Relaxed structures from a DFT study of interstitial H in amorphous In-Hf oxide (In:Hf = 5:1)

They can include metastable forms and reference structures, such as a clean host or a free molecule. Learned potentials proposed many of the starting structures, and made any amorphous part.

A periodic cell (HHf10In50O95, charge +1), relaxed in r2SCAN:
156
Lattice="12.5907 0 0 0 12.5907 0 0 0 12.5907" pbc="T T T"
O 9.693 11.622 0.02
O 7.282 3.748 0.109
In 8.311 7.766 0.078
In 2.296 9.687 0.202
O 9.353 5.943 0.305
O 6.307 7.064 0.509
In 11.182 10.214 0.487
In 7.175 1.491 0.637
In 10.466 0.836 0.737
O 2.117 7.65 0.725
O 5.067 2.106 0.786
O 6.499 12.154 0.844
O 2.162 2.051 0.975
Hf 0.991 0.35 1.075
O 1.077 5.213 1.16
In 8.032 10.862 1.215
In 3.071 5.91 1.27
Hf 0.155 7.35 1.25
H 4.746 1.437 1.431
In 5.795 4.136 1.565
In 4.846 11.143 1.668
O 12.558 11.32 1.781
O 12.017 1.57 2.01
O 9.898 3.656 2.115
In 12.201 3.847 2.052
O 11.399 8.726 2.082
O 3.085 10.1 2.128
O 9.024 0.889 2.297
O 8.42 7.567 2.288
O 6.347 9.73 2.338
O 3.723 4.183 2.404
O 6.899 2.49 2.601
In 9.483 5.73 2.587
O 11.576 6.006 2.645
In 6.152 7.551 2.57
O 9.544 10.587 2.576
O 4.361 0.297 2.833
O 4.036 6.96 2.886
In 2.794 2.332 2.987
O 6.317 5.447 3.134
O 1.041 7.786 3.22
O 1.682 0.477 3.323
In 12.502 10.041 3.483
Hf 8.739 2.558 3.593
In 9.639 8.727 3.552
O 0.888 3.201 3.694
In 2.987 8.626 3.683
In 12.309 1.013 4.043
O 7.239 12.078 4.02
In 5.937 1.134 4.098
In 9.358 12.035 4.095
In 4.171 5.088 4.204
O 8.817 4.491 4.295
In 3.111 11.802 4.4
O 4.297 2.747 4.489
In 6.589 10.172 4.489
O 10.214 1.531 4.605
In 12.304 6.921 4.603
O 6.302 7.953 4.636
O 1.671 10.151 4.58
O 11.627 11.649 4.618
O 4.452 10.125 4.654
O 9.223 6.883 4.901
O 11.308 8.862 4.944
In 7.217 5.966 5.094
O 8.573 9.694 5.078
O 7.535 2.113 5.222
O 11.765 4.931 5.25
O 2.379 5.011 5.337
O 4.707 0.257 5.648
Hf 0.776 3.811 5.688
O 5.244 5.647 5.817
O 3.179 7.944 5.752
O 12.545 1.843 5.975
In 9.851 5.02 6.175
O 9.536 11.903 6.208
O 0.649 7.317 6.421
In 5.174 8.429 6.405
In 4.082 2.153 6.464
O 2.451 11.833 6.547
In 9.165 8.228 6.567
In 1.887 9.547 6.605
In 10.547 1.246 6.745
In 11.283 10.699 6.67
O 6.339 10.518 6.796
O 7.713 4.797 6.905
O 2.12 2.622 6.963
In 2.602 6.346 7.028
O 7.233 7.663 7.14
In 7.709 2.642 7.256
O 10.069 3.257 7.384
O 10.493 6.66 7.372
Hf 4.624 11.695 7.428
In 1.252 0.686 7.482
O 0.698 4.908 7.555
Hf 8.003 11.539 7.575
O 5.577 2.932 7.658
In 5.573 5.047 7.738
O 3.758 9.793 7.673
O 0.215 9.794 7.778
O 11.836 12.521 7.83
O 8.779 0.864 7.927
O 9.543 9.85 7.878
O 6.355 0.17 8.044
O 4.676 7.178 8.048
O 3.82 0.933 8.197
Hf 12.365 6.731 8.181
O 3.452 4.883 8.451
O 1.663 7.501 8.828
In 1.764 3.62 8.852
In 6.872 7.573 9.13
O 0.21 2.261 9.181
In 10.899 3.42 9.335
O 7.398 2.52 9.403
In 3.57 8.5 9.367
Hf 5.358 1.496 9.494
O 1.429 12.426 9.531
O 11.417 7.992 9.599
O 4.68 11.573 9.597
O 6.201 5.663 9.703
O 8.208 11.218 9.651
O 11.929 5.231 9.775
O 10.499 1.45 9.988
O 5.731 9.062 9.996
In 0.353 9.36 10.02
In 9.712 9.596 10.047
Hf 12.078 0.234 10.054
In 8.545 0.865 10.155
O 8.577 7.617 10.302
O 11.454 10.904 10.27
O 5.049 3.329 10.478
O 9.362 4.485 10.496
In 4.113 5.323 10.495
O 2.331 9.864 10.489
Hf 2.988 11.92 10.634
In 7.171 4.116 10.658
In 6.347 11.036 10.848
O 6.601 0.567 10.949
O 3.744 1.148 10.878
O 2.194 4.121 10.883
In 10.374 6.522 10.864
O 3.843 7.281 11.065
In 0.408 4.819 11.702
In 5.313 8.454 12.002
O 10.013 8.823 12.013
O 12.302 0.493 12.085
In 3.502 2.795 12.099
O 8.98 1.791 12.169
O 11.996 6.561 12.169
O 7.264 9.644 12.215
O 4.442 10.353 12.246
O 0.291 9.206 12.332
O 2.242 11.868 12.523
O 11.631 3.532 12.559
In 9.534 3.857 12.575
O 4.325 4.811 12.589

A periodic cell (HHf10In50O95, charge +1), relaxed in HSE06:
156
Lattice="12.5907 0 0 0 12.5907 0 0 0 12.5907" pbc="T T T"
O 4.309 4.807 0.007
O 7.26 3.741 0.088
In 8.324 7.782 0.087
O 9.741 11.606 0.072
In 2.312 9.691 0.198
O 9.344 5.945 0.287
O 6.326 7.114 0.515
In 11.226 10.2 0.471
In 7.145 1.489 0.599
O 2.133 7.649 0.714
In 10.465 0.832 0.761
O 5.05 2.097 0.794
O 6.534 12.154 0.889
O 2.177 2.05 0.982
Hf 0.992 0.358 1.067
O 1.085 5.209 1.156
In 8.062 10.858 1.21
In 3.07 5.911 1.281
Hf 0.177 7.344 1.262
H 4.734 1.428 1.435
In 5.791 4.118 1.568
In 4.88 11.111 1.671
O 12.567 11.335 1.778
O 12.024 1.576 2.013
In 12.193 3.863 2.049
O 9.883 3.655 2.099
O 11.448 8.747 2.072
O 3.111 10.08 2.118
O 9.07 0.871 2.348
O 8.453 7.556 2.3
O 3.727 4.193 2.419
O 6.372 9.719 2.357
O 6.905 2.463 2.575
In 9.491 5.72 2.562
O 11.569 6.001 2.639
In 6.161 7.547 2.579
O 9.511 10.562 2.624
O 4.388 0.239 2.84
O 4.045 6.955 2.89
In 2.753 2.366 2.996
O 6.335 5.446 3.101
O 1.079 7.706 3.215
O 1.689 0.499 3.33
In 12.482 10.073 3.481
Hf 8.737 2.555 3.587
In 9.631 8.715 3.588
O 0.871 3.235 3.696
In 2.983 8.62 3.672
In 12.304 1.019 4.039
In 5.935 1.114 4.09
In 9.359 12.043 4.103
O 7.249 12.075 4.092
In 4.142 5.096 4.212
O 8.838 4.498 4.279
In 3.128 11.797 4.377
O 4.254 2.72 4.485
O 1.67 10.149 4.542
In 6.598 10.162 4.499
O 10.212 1.549 4.629
In 12.326 6.924 4.601
O 6.297 7.934 4.647
O 11.627 11.663 4.621
O 4.46 10.118 4.662
O 11.328 8.845 4.895
O 9.187 6.877 4.951
In 7.218 5.925 5.064
O 8.564 9.661 5.115
O 7.508 2.138 5.2
O 11.772 4.953 5.264
O 2.387 5.003 5.381
O 4.711 0.26 5.652
Hf 0.767 3.818 5.71
O 3.153 7.956 5.742
O 5.267 5.6 5.79
O 12.555 1.846 5.96
In 9.851 5.033 6.174
O 9.555 11.896 6.213
O 0.63 7.292 6.437
In 5.156 8.416 6.396
In 4.069 2.141 6.461
O 2.453 11.834 6.516
In 9.113 8.211 6.603
In 1.91 9.586 6.576
In 10.544 1.268 6.743
In 11.279 10.716 6.685
O 6.353 10.53 6.797
O 7.712 4.791 6.891
O 2.111 2.598 6.994
In 2.582 6.368 7.049
In 7.685 2.655 7.233
O 7.186 7.685 7.191
O 10.086 3.275 7.384
O 10.47 6.663 7.393
Hf 4.647 11.694 7.419
In 1.248 0.664 7.454
O 5.559 2.937 7.645
O 0.682 4.893 7.579
Hf 8.011 11.543 7.566
In 5.537 5.049 7.725
O 0.239 9.833 7.735
O 3.768 9.794 7.666
O 11.837 12.554 7.822
O 8.76 0.889 7.886
O 9.551 9.843 7.88
O 4.598 7.154 8
O 6.362 0.16 8.063
O 3.839 0.915 8.191
Hf 12.345 6.722 8.188
O 3.43 4.873 8.47
O 1.64 7.513 8.839
In 1.749 3.612 8.865
O 0.177 2.296 9.232
In 6.894 7.555 9.169
In 10.878 3.43 9.338
O 7.38 2.518 9.39
In 3.564 8.492 9.352
Hf 5.356 1.492 9.492
O 1.427 12.463 9.511
O 11.424 8.01 9.601
O 8.228 11.231 9.644
O 4.689 11.572 9.609
O 6.191 5.652 9.675
O 11.895 5.241 9.792
O 10.471 1.449 9.976
O 5.742 9.045 9.988
In 0.371 9.368 9.998
In 9.744 9.603 10.04
Hf 12.078 0.268 10.053
In 8.529 0.878 10.13
O 11.479 10.916 10.246
O 8.597 7.615 10.314
O 5.046 3.329 10.482
O 9.342 4.468 10.504
In 4.099 5.308 10.497
O 2.344 9.876 10.459
In 7.158 4.112 10.642
Hf 2.981 11.929 10.614
In 6.366 11.024 10.816
O 3.743 1.156 10.872
O 2.178 4.117 10.892
In 10.383 6.531 10.882
O 6.609 0.558 10.957
O 3.877 7.273 11.033
In 0.399 4.824 11.707
In 5.317 8.457 11.989
O 10.011 8.843 12.009
O 12.297 0.516 12.085
In 3.498 2.793 12.098
O 8.977 1.775 12.195
O 12.006 6.569 12.175
O 7.271 9.667 12.209
O 0.325 9.221 12.301
O 4.446 10.331 12.262
O 2.23 11.868 12.498
O 11.619 3.564 12.574
In 9.519 3.85 12.568

A periodic cell (HHf10In50O95, charge +1), relaxed in r2SCAN:
156
Lattice="12.5907 0 0 0 12.5907 0 0 0 12.5907" pbc="T T T"
O 9.719 11.538 0.03
O 7.242 3.789 0.053
In 8.326 7.792 0.069
In 2.265 9.65 0.145
O 9.432 5.979 0.233
In 11.257 10.154 0.449
In 6.903 1.523 0.544
O 6.338 7.076 0.475
In 10.408 0.78 0.738
O 6.509 12.107 0.789
O 2.118 2.077 0.874
O 2.002 7.662 0.877
Hf 0.979 0.383 1.045
O 4.934 2.256 0.95
O 1.04 5.144 1.195
In 3.071 5.923 1.258
In 8.073 10.877 1.27
In 5.814 4.172 1.568
In 4.869 11.079 1.628
Hf 0.174 7.118 1.677
O 12.587 11.293 1.713
O 11.984 1.546 1.963
O 9.788 3.651 2.097
In 12.114 3.778 2.075
O 11.597 8.72 2.108
O 3.134 9.98 2.066
O 8.507 7.64 2.236
O 6.391 9.715 2.343
O 9.137 0.8 2.412
O 3.736 4.212 2.399
In 6.221 7.545 2.543
In 3.354 2.027 2.586
O 6.943 2.418 2.598
In 9.278 5.678 2.636
O 9.644 10.545 2.597
O 11.434 5.911 2.728
O 4.42 0.118 2.913
O 6.821 5.49 2.909
O 4.134 6.879 2.882
O 1.745 0.495 3.226
O 1.16 7.368 3.422
In 12.451 10.189 3.488
Hf 8.764 2.519 3.6
In 3.022 8.537 3.645
In 9.661 8.706 3.587
O 0.612 3.213 3.789
In 12.392 1.13 4.032
O 7.292 12.006 3.965
In 6.016 1.058 4.113
In 9.425 12.041 4.097
In 3.959 4.976 4.255
O 4.332 2.672 4.418
O 8.859 4.414 4.417
In 3.105 11.747 4.379
O 1.674 10.054 4.476
In 6.608 10.142 4.5
O 10.278 1.596 4.647
O 6.32 7.899 4.622
O 4.462 10.045 4.665
O 11.674 11.746 4.657
In 12.217 6.926 4.792
O 9.23 6.876 4.897
O 11.344 8.906 4.93
In 7.213 5.909 5.07
O 8.587 9.668 5.1
O 7.564 2.038 5.247
O 11.734 4.987 5.405
O 2.297 4.984 5.452
O 4.735 0.213 5.648
Hf 0.7 3.778 5.738
O 5.252 5.5 5.7
O 3.16 7.88 5.719
O 12.569 1.806 6.054
O 9.524 11.922 6.204
In 9.812 5.018 6.257
In 4.051 2.111 6.401
In 5.142 8.418 6.357
O 0.636 7.399 6.529
In 1.891 9.508 6.532
O 2.431 11.787 6.47
In 9.123 8.229 6.594
In 11.253 10.759 6.705
In 10.54 1.284 6.752
O 6.364 10.53 6.793
O 7.665 4.798 6.944
O 2.118 2.609 7.001
In 2.557 6.359 7.099
O 7.189 7.651 7.122
In 7.676 2.628 7.258
O 10.058 3.272 7.446
O 10.475 6.7 7.404
Hf 4.642 11.677 7.42
In 1.265 0.634 7.461
O 5.523 2.92 7.62
O 3.762 9.775 7.623
Hf 8.002 11.564 7.598
O 0.65 4.912 7.663
In 5.525 5.046 7.699
O 0.261 9.918 7.72
O 9.522 9.871 7.89
O 11.811 12.565 7.855
O 6.351 0.189 8.039
O 8.786 0.871 7.953
O 4.624 7.151 7.986
O 3.788 0.889 8.151
Hf 12.348 6.743 8.264
O 3.438 4.88 8.464
In 1.771 3.594 8.88
O 1.662 7.505 8.869
In 6.879 7.587 9.115
O 0.162 2.325 9.283
In 3.583 8.524 9.348
O 7.35 2.526 9.383
In 10.873 3.46 9.393
Hf 5.315 1.514 9.45
O 1.401 12.446 9.521
O 11.447 8.047 9.614
O 4.691 11.599 9.599
O 6.155 5.704 9.673
O 8.173 11.256 9.685
In 0.366 9.549 9.85
O 11.871 5.303 9.906
O 5.725 9.063 9.971
Hf 12.042 0.313 10.051
O 10.444 1.503 10.061
In 9.693 9.647 10.07
In 8.499 0.897 10.184
O 11.378 10.989 10.179
O 8.582 7.669 10.272
O 5.027 3.364 10.442
O 2.379 9.921 10.394
O 9.303 4.493 10.484
In 4.082 5.38 10.485
In 7.13 4.151 10.607
Hf 2.977 11.948 10.623
O 3.712 1.197 10.823
O 2.187 4.174 10.896
In 10.357 6.577 10.9
In 6.326 11.07 10.903
O 6.529 0.629 10.963
O 3.784 7.339 11.093
In 0.42 4.859 11.737
H 12.532 7.739 11.884
In 5.335 8.455 11.976
O 10.067 8.774 11.995
O 0.318 9.325 12.014
O 12.266 0.498 12.076
In 3.56 2.836 12.076
O 12.189 6.832 12.175
O 7.292 9.659 12.219
O 4.451 10.348 12.21
O 8.87 1.743 12.251
O 2.249 11.859 12.515
O 11.565 3.664 12.565
In 9.448 3.844 12.564
O 4.326 4.904 12.563

A periodic cell (HHf10In50O95, charge +1), relaxed in HSE06:
156
Lattice="12.5907 0 0 0 12.5907 0 0 0 12.5907" pbc="T T T"
O 7.238 3.794 0.048
In 8.341 7.81 0.079
O 9.761 11.532 0.076
O 9.434 6 0.189
In 2.279 9.662 0.158
In 11.3 10.15 0.418
O 6.356 7.121 0.486
In 6.911 1.517 0.556
In 10.408 0.786 0.749
O 2.151 2.061 0.878
O 4.95 2.263 0.944
O 2.02 7.662 0.868
O 6.533 12.118 0.865
Hf 0.978 0.389 1.04
O 1.044 5.147 1.188
In 3.069 5.916 1.276
In 8.095 10.873 1.256
In 5.819 4.168 1.566
In 4.896 11.059 1.641
Hf 0.187 7.125 1.666
O 0 11.307 1.709
O 11.988 1.553 1.959
O 9.771 3.672 2.094
In 12.103 3.796 2.077
O 11.64 8.746 2.069
O 3.148 9.987 2.076
O 8.533 7.62 2.246
O 9.152 0.807 2.429
O 3.76 4.21 2.409
O 6.409 9.705 2.364
In 3.383 2.009 2.578
O 6.938 2.408 2.602
In 6.22 7.539 2.556
O 9.6 10.533 2.639
In 9.293 5.679 2.659
O 11.432 5.927 2.718
O 4.429 0.105 2.92
O 6.814 5.489 2.904
O 4.132 6.883 2.881
O 1.749 0.507 3.229
O 1.174 7.355 3.41
In 12.443 10.195 3.476
Hf 8.757 2.523 3.602
In 3.022 8.539 3.642
In 9.631 8.704 3.619
O 0.557 3.23 3.799
In 12.389 1.135 4.024
O 7.3 12.012 4.05
In 6.018 1.048 4.126
In 9.425 12.051 4.103
In 3.943 4.948 4.268
O 4.296 2.654 4.43
O 8.869 4.418 4.417
In 3.105 11.742 4.367
O 1.668 10.055 4.463
In 6.609 10.137 4.511
O 6.307 7.886 4.634
O 11.676 11.747 4.648
O 10.269 1.596 4.657
O 4.465 10.048 4.67
In 12.245 6.933 4.781
O 9.184 6.868 4.93
O 11.346 8.878 4.874
In 7.2 5.887 5.061
O 8.568 9.642 5.136
O 7.546 2.065 5.24
O 11.736 5.017 5.417
O 2.294 4.975 5.47
O 4.733 0.218 5.653
Hf 0.683 3.782 5.75
O 5.253 5.466 5.689
O 3.143 7.89 5.717
O 12.569 1.804 6.042
O 9.543 11.915 6.205
In 9.808 5.029 6.257
In 4.038 2.097 6.413
In 5.13 8.405 6.356
O 0.623 7.393 6.533
In 1.904 9.527 6.516
O 2.429 11.793 6.451
In 9.089 8.214 6.621
In 10.534 1.299 6.75
In 11.258 10.779 6.716
O 6.371 10.536 6.795
O 7.655 4.792 6.936
O 2.107 2.589 7.024
In 2.545 6.367 7.104
In 7.655 2.637 7.248
O 7.162 7.666 7.159
In 1.256 0.618 7.435
O 10.073 3.287 7.442
O 10.454 6.701 7.417
Hf 4.658 11.673 7.414
O 5.509 2.918 7.615
O 3.769 9.771 7.614
Hf 8.01 11.565 7.584
O 0.64 4.907 7.671
In 5.5 5.041 7.692
O 0.275 9.94 7.693
O 11.81 -0.001 7.848
O 8.768 0.89 7.917
O 9.54 9.868 7.881
O 4.586 7.135 7.96
O 6.355 0.173 8.053
O 3.805 0.873 8.155
Hf 12.336 6.738 8.258
O 3.421 4.874 8.473
In 1.751 3.595 8.885
O 1.655 7.504 8.859
In 6.889 7.562 9.142
O 0.131 2.36 9.325
In 3.579 8.514 9.334
O 7.332 2.512 9.379
In 10.846 3.464 9.397
Hf 5.319 1.496 9.457
O 1.399 12.488 9.503
O 11.461 8.059 9.608
O 4.695 11.591 9.607
O 6.152 5.683 9.655
O 8.194 11.257 9.669
In 0.38 9.554 9.831
O 11.842 5.309 9.915
Hf 12.041 0.338 10.05
O 10.419 1.494 10.043
O 5.736 9.044 9.971
In 9.722 9.649 10.049
In 8.487 0.9 10.172
O 11.402 10.994 10.166
O 8.599 7.679 10.262
O 5.025 3.357 10.45
O 2.389 9.933 10.353
O 9.28 4.462 10.488
In 4.072 5.362 10.484
In 7.119 4.134 10.603
Hf 2.966 11.953 10.603
O 3.726 1.189 10.831
O 2.172 4.165 10.898
In 10.362 6.594 10.9
In 6.342 11.043 10.857
O 6.544 0.594 10.973
O 3.816 7.327 11.056
In 0.412 4.855 11.735
H 12.565 7.727 11.864
In 5.332 8.448 11.967
O 10.066 8.797 11.981
O 0.355 9.335 11.99
O 12.262 0.522 12.072
In 3.569 2.83 12.076
O 12.21 6.837 12.162
O 7.296 9.68 12.216
O 4.45 10.317 12.238
O 8.871 1.745 12.265
O 2.23 11.854 12.488
O 11.554 3.695 12.585
In 9.438 3.859 12.565
O 4.307 4.905 12.567

A periodic cell (HHf10In50O95, charge +1), relaxed in r2SCAN:
156
Lattice="12.5907 0 0 0 12.5907 0 0 0 12.5907" pbc="T T T"
O 7.259 3.783 0.065
In 8.305 7.781 0.101
O 9.688 11.593 0.097
In 2.277 9.701 0.21
O 9.325 5.938 0.3
In 6.915 1.543 0.536
O 6.31 7.078 0.526
In 11.202 10.214 0.486
In 10.443 0.85 0.707
O 2.098 7.66 0.736
O 6.497 12.134 0.803
O 2.103 2.091 0.888
O 4.932 2.251 0.954
Hf 0.978 0.388 1.068
O 1.045 5.228 1.161
In 3.042 5.919 1.298
Hf 0.141 7.35 1.264
In 8.031 10.876 1.292
In 5.77 4.175 1.53
In 4.835 11.143 1.638
O 12.573 11.319 1.766
O 12.004 1.552 1.972
In 12.218 3.821 2.029
O 9.912 3.66 2.088
O 11.408 8.755 2.109
O 3.095 10.081 2.128
O 8.421 7.567 2.327
O 9.14 0.894 2.363
O 3.676 4.207 2.41
O 6.325 9.741 2.361
In 9.49 5.724 2.53
In 3.339 2.071 2.619
O 6.971 2.46 2.572
In 6.129 7.552 2.583
O 11.556 6.051 2.669
O 9.493 10.542 2.709
O 4.435 0.164 2.949
O 4.037 6.966 2.901
O 6.317 5.445 3.125
O 1.776 0.524 3.239
O 1.043 7.759 3.231
In 12.485 10.113 3.493
Hf 8.765 2.596 3.559
In 9.679 8.663 3.593
O 0.686 3.202 3.74
In 2.966 8.613 3.686
In 12.428 1.133 4.027
O 7.328 12.035 4.021
In 9.491 12.191 4.016
In 6.041 1.1 4.117
In 4.171 5.027 4.208
O 8.827 4.542 4.263
O 4.428 2.706 4.425
In 3.098 11.797 4.421
In 6.513 10.208 4.486
In 12.312 6.939 4.622
O 6.32 7.977 4.642
O 1.657 10.151 4.582
O 11.673 11.764 4.62
O 10.262 1.609 4.657
O 4.418 10.093 4.718
O 9.252 6.914 4.995
O 11.31 8.951 4.984
In 7.227 5.973 5.074
O 7.595 2.119 5.213
O 8.482 9.518 5.188
O 2.383 5.017 5.335
O 11.781 4.99 5.322
H 8.911 10.361 5.502
O 4.767 0.239 5.671
Hf 0.79 3.818 5.666
O 5.242 5.675 5.802
O 3.147 7.934 5.766
O -0.001 1.838 6.036
O 9.44 11.669 6.106
In 9.859 5.001 6.168
In 4.1 2.143 6.405
In 5.152 8.407 6.395
O 0.615 7.351 6.455
O 2.456 11.848 6.538
In 1.885 9.542 6.609
In 10.595 1.286 6.74
In 11.308 10.695 6.682
In 9.178 8.097 6.765
O 6.357 10.539 6.801
O 2.163 2.645 6.946
O 7.717 4.795 6.877
In 2.591 6.338 7.043
In 7.726 2.642 7.239
O 7.2 7.635 7.181
O 10.066 3.262 7.404
Hf 4.627 11.7 7.44
In 1.262 0.704 7.485
O 10.478 6.571 7.483
O 5.583 2.934 7.626
O 0.739 4.926 7.583
Hf 7.981 11.551 7.646
In 5.577 5.056 7.719
O 3.754 9.807 7.675
O 8.821 0.83 7.839
O 0.238 9.834 7.803
O 11.799 12.506 7.816
O 9.511 9.829 7.928
O 6.365 0.183 8.084
O 4.655 7.2 8.061
O 3.818 0.941 8.173
Hf 12.383 6.712 8.221
O 3.473 4.888 8.448
In 1.788 3.605 8.848
O 1.656 7.513 8.859
O 0.206 2.251 9.155
In 6.828 7.6 9.169
In 10.904 3.428 9.347
O 7.421 2.513 9.371
In 3.561 8.537 9.375
Hf 5.335 1.526 9.467
O 1.415 12.431 9.519
O 11.412 7.994 9.607
O 4.676 11.595 9.615
O 6.191 5.676 9.684
O 8.201 11.268 9.722
O 11.933 5.224 9.799
Hf 12.064 0.236 10.046
O 10.477 1.457 9.992
O 5.73 9.11 10.022
In 0.348 9.364 10.025
In 9.695 9.607 10.093
In 8.525 0.882 10.187
O 8.565 7.632 10.308
O 11.435 10.908 10.277
O 5.065 3.353 10.455
O 9.356 4.489 10.49
In 4.098 5.359 10.485
O 2.319 9.892 10.498
In 7.173 4.131 10.615
Hf 2.975 11.946 10.638
O 3.726 1.184 10.845
O 2.193 4.136 10.867
In 10.363 6.526 10.872
In 6.32 11.079 10.933
O 6.549 0.631 10.971
O 3.843 7.321 11.059
In 0.407 4.819 11.707
In 5.311 8.461 12.017
O 10.019 8.81 12.037
O 12.277 0.479 12.062
In 3.543 2.828 12.088
O 8.887 1.761 12.208
O 11.975 6.558 12.185
O 4.441 10.367 12.237
O 0.286 9.204 12.318
O 7.269 9.656 12.261
O 11.605 3.526 12.531
O 2.253 11.885 12.533
In 9.498 3.832 12.562
O 4.3 4.896 12.568

A periodic cell (HHf10In50O95, charge +1), relaxed in HSE06:
156
Lattice="12.5907 0 0 0 12.5907 0 0 0 12.5907" pbc="T T T"
O 7.252 3.781 0.052
In 8.314 7.797 0.1
O 9.73 11.586 0.139
In 2.292 9.705 0.206
O 9.321 5.947 0.284
In 6.917 1.538 0.548
O 6.324 7.127 0.53
In 11.24 10.206 0.468
In 10.442 0.848 0.728
O 2.115 7.661 0.732
O 2.138 2.071 0.89
O 4.943 2.261 0.946
O 6.527 12.147 0.879
Hf 0.978 0.396 1.056
O 1.048 5.225 1.163
In 3.038 5.913 1.312
Hf 0.16 7.347 1.278
In 8.056 10.868 1.277
In 5.772 4.173 1.524
In 4.866 11.121 1.648
O 12.584 11.331 1.757
O 12.012 1.556 1.966
In 12.2 3.845 2.033
O 9.893 3.668 2.079
O 11.45 8.781 2.107
O 3.12 10.069 2.117
O 8.451 7.567 2.326
O 9.161 0.897 2.392
O 3.692 4.202 2.417
O 6.346 9.732 2.378
In 9.491 5.724 2.513
In 3.37 2.051 2.609
O 6.969 2.449 2.573
In 6.136 7.552 2.591
O 11.543 6.059 2.667
O 9.462 10.536 2.743
O 4.047 6.957 2.902
O 4.443 0.149 2.951
O 6.352 5.452 3.085
O 1.781 0.54 3.246
O 1.08 7.679 3.226
In 12.466 10.156 3.491
Hf 8.761 2.599 3.564
In 9.682 8.661 3.604
In 2.963 8.604 3.669
O 0.618 3.228 3.757
In 12.424 1.151 4.019
In 9.479 12.191 4.035
In 6.04 1.094 4.128
O 7.328 12.042 4.099
In 4.141 5.013 4.216
O 8.85 4.548 4.258
O 4.4 2.686 4.433
In 3.101 11.792 4.406
O 1.654 10.143 4.547
In 6.517 10.202 4.494
In 12.331 6.952 4.624
O 11.672 11.785 4.616
O 10.248 1.608 4.676
O 6.312 7.964 4.654
O 4.422 10.096 4.712
O 11.326 8.94 4.944
In 7.226 5.936 5.045
O 9.211 6.913 5.025
O 7.57 2.151 5.205
O 8.482 9.502 5.197
O 11.783 5.024 5.346
O 2.386 5.002 5.372
H 8.913 10.339 5.51
O 4.762 0.245 5.676
Hf 0.772 3.825 5.686
O 3.128 7.942 5.75
O 5.262 5.625 5.772
O 0 1.842 6.029
O 9.459 11.634 6.11
In 9.856 5.023 6.173
In 4.089 2.134 6.415
In 5.134 8.39 6.386
O 0.609 7.337 6.467
O 2.451 11.846 6.513
In 1.902 9.565 6.58
In 10.597 1.318 6.745
In 11.306 10.707 6.693
In 9.127 8.089 6.78
O 6.372 10.554 6.797
O 7.716 4.797 6.869
O 2.152 2.62 6.973
In 2.574 6.353 7.057
In 7.712 2.658 7.23
O 7.158 7.661 7.226
O 10.077 3.286 7.408
Hf 4.649 11.695 7.432
In 1.253 0.683 7.458
O 10.457 6.592 7.491
O 5.573 2.938 7.621
O 0.728 4.921 7.604
Hf 7.993 11.558 7.64
In 5.544 5.057 7.706
O 3.764 9.8 7.662
O 8.805 0.849 7.786
O 0.256 9.859 7.763
O 11.796 12.53 7.804
O 9.509 9.814 7.932
O 4.581 7.168 8.011
O 6.37 0.168 8.105
O 3.839 0.921 8.173
Hf 12.365 6.709 8.223
O 3.452 4.874 8.463
In 1.768 3.6 8.858
O 1.633 7.524 8.868
O 0.17 2.28 9.19
In 6.854 7.574 9.206
O 7.41 2.499 9.369
In 10.881 3.435 9.356
In 3.556 8.524 9.355
Hf 5.339 1.513 9.471
O 1.411 12.467 9.497
O 11.419 8.008 9.613
O 4.677 11.58 9.619
O 6.183 5.66 9.659
O 8.222 11.28 9.715
O 11.902 5.234 9.812
Hf 12.06 0.262 10.041
O 10.447 1.45 9.972
O 5.739 9.083 10.013
In 0.365 9.366 10.008
In 9.729 9.606 10.081
In 8.511 0.883 10.196
O 8.585 7.626 10.324
O 11.46 10.914 10.255
O 5.065 3.349 10.46
O 9.337 4.472 10.5
In 4.085 5.342 10.485
O 2.334 9.897 10.469
In 7.162 4.119 10.605
Hf 2.965 11.952 10.615
O 3.733 1.181 10.844
O 2.176 4.128 10.874
In 10.375 6.53 10.891
In 6.33 11.056 10.892
O 6.552 0.604 10.986
O 3.871 7.31 11.023
In 0.4 4.825 11.714
In 5.304 8.461 12.004
O 10.014 8.836 12.034
O 12.271 0.503 12.055
In 3.551 2.822 12.084
O 8.888 1.753 12.227
O 11.988 6.567 12.191
O 0.316 9.216 12.294
O 7.271 9.679 12.251
O 4.453 10.352 12.254
O 2.233 11.877 12.501
O 11.595 3.561 12.55
In 9.485 3.834 12.561
O 4.285 4.897 12.571
